Computed values

germanium-I, substitutional sulfur neighboring substitutional bismuth, total magnetic moment 1 μB for q = 0 and 0 μB for q = -1 by HISS (remark: it has rearranged away from the named sites; one charge is never the lowest (negative U)) -> mass-weighted structural difference ΔQ = (Σ m_i ΔR_i²)^½ between charge states 0 and -1 5.27 amu^½ Å, peak atomic displacement for the 0/-1 charge-state pair 0.38 angstrom
Si2N2O (Cmc21), Sc on Si's site, net spin 2 μB at charge +1 and 1 μB at charge 0 by HISS -> mass-weighted structural difference ΔQ = (Σ m_i ΔR_i²)^½ between charge states +1 and 0 1.29 amu^½ Å, peak atomic displacement for the +1/0 charge-state pair 0.13 angstrom